Calculated properties

Formula & System & Theory & Remark & Photon energy of vertical emission on electron capture at charge +2, if radiative [eV] \\
\hline
baddeleyite-type hafnia & Li–Sr complex (Liᵢ–Sr_Hf), N↑ − N↓ equivalent to 1 μB at q = +2 and 0 μB at q = +1 & DFT-HSE06 & such energies were too low in their lab check & 4.04 \\